| Crystal | Space group | Case | Functional | Relative energy vs. the C2/m ordering with 38% heteroatomic pairs [meV per atom] |
|---|---|---|---|---|
| Sc₅In₂N₇ | C2/m | C2/m chemical order, 33% hetero-pairs | PET-OMat-S (machine-learned potential) | 2.171 |